Y-doped antipolar orthorhombic Pbca Hf0.5Zr0.5O2 with 12.5% Y on the cation sites and 3.12% charge-compensating O vacancies on the O sites, Hf14Zr14Y4O62 SQS supercell, one configuration, matched to the polar phase's (111) plane at 0% biaxial strain, own lowest-energy orientation / HSE06 on r²SCAN+rVV10 geometries (remark: not checked against measurements) / energy of the highest filled state with respect to the polar Pca2_1 film's, with the anions as the alignment reference: -0.07 eV / lowest unoccupied level relative to that of the polar Pca21 film, aligned at the anions: -0.05 eV
Ga-doped tetragonal (P42/nmc) ZrO2 with Ga on 6.25% of cation sites and compensating vacancies on 1.56% of O sites, Zr30Ga2O63 SQS supercell, one configuration, matched to the polar phase's (111) plane at +1% biaxial strain, own lowest-energy orientation / HSE06 on r²SCAN+rVV10 geometries (remark: not checked against measurements) / energy of the highest filled state with respect to the polar Pca2_1 film's, with the anions as the alignment reference: -0.15 eV / lowest unoccupied level relative to that of the polar Pca21 film, aligned at the anions: 0.27 eV
Lu-doped tetragonal (P42/nmc) Hf0.5Zr0.5O2 with Lu on 6.25% of cation sites and compensating vacancies on 1.56% of O sites, Hf15Zr15Lu2O63 SQS supercell, one configuration, matched to the polar phase's (111) plane at -2% biaxial strain, own lowest-energy orientation / HSE06 on r²SCAN+rVV10 geometries (remark: not checked against measurements; the tetragonal cell is distorted, and is tetragonal only on average) / energy of the highest filled state with respect to the polar Pca2_1 film's, with the anions as the alignment reference: -0.09 eV / lowest unoccupied level relative to that of the polar Pca21 film, aligned at the anions: 0.80 eV
polar orthorhombic (Pca21) HfO2 with Sc on 6.25% of the cation sites and compensating vacancies on 1.56% of the O sites, Hf30Sc2O63 SQS supercell, one configuration, matched to the polar phase's (111) plane at +3% biaxial strain, own lowest-energy orientation / HSE06 on r²SCAN+rVV10 geometries (remark: not checked against measurements) / energy of the highest filled state with respect to the polar Pca2_1 film's, with the anions as the alignment reference: 0.00 eV / lowest unoccupied level relative to that of the polar Pca21 film, aligned at the anions: 0.00 eV
monoclinic (P21/c) HfO2 with Gd on 6.25% of the cation sites and compensating vacancies on 1.56% of the O sites, clamped to the polar phase's (001) plane at +2% biaxial strain, in its own lowest orientation, one quasi-random Hf30Gd2O63 cell / HSE06 on r²SCAN+rVV10 geometries (remark: not checked against measurements; 4f levels left out) / energy of the highest filled state with respect to the polar Pca2_1 film's, with the anions as the alignment reference: 0.12 eV / lowest unoccupied level relative to that of the polar Pca21 film, aligned at the anions: 0.62 eV
polar orthorhombic (Pca21) HfO2 with Er on 6.25% of the cation sites and compensating vacancies on 1.56% of the O sites, Hf30Er2O63 SQS supercell, one configuration, matched to the polar phase's (001) plane at 0% biaxial strain, own lowest-energy orientation / HSE06 on r²SCAN+rVV10 geometries (remark: not checked against measurements; 4f levels left out) / energy of the highest filled state with respect to the polar Pca2_1 film's, with the anions as the alignment reference: 0.00 eV / lowest unoccupied level relative to that of the polar Pca21 film, aligned at the anions: 0.00 eV
Sr-doped antipolar orthorhombic Pbca Hf0.5Zr0.5O2 with 3.12% Sr on the cation sites and 1.56% charge-compensating O vacancies on the O sites, Zr16Hf15SrO63 SQS supercell, one configuration, matched to the polar phase's (111) plane at +2% biaxial strain, own lowest-energy orientation / HSE06 on r²SCAN+rVV10 geometries (remark: not checked against measurements) / energy of the highest filled state with respect to the polar Pca2_1 film's, with the anions as the alignment reference: -0.06 eV / lowest unoccupied level relative to that of the polar Pca21 film, aligned at the anions: 0.23 eV
Al/Nb co-doped orthorhombic Pbcn HfO2 with 6.25% Al and 6.25% Nb on the cation sites, Hf28Al2Nb2O64 SQS supercell, one configuration, matched to the polar phase's (001) plane at 0% biaxial strain, own lowest-energy orientation / HSE06 on r²SCAN+rVV10 geometries (remark: not checked against measurements) / energy of the highest filled state with respect to the polar Pca2_1 film's, with the anions as the alignment reference: -0.21 eV / lowest unoccupied level relative to that of the polar Pca21 film, aligned at the anions: 0.02 eV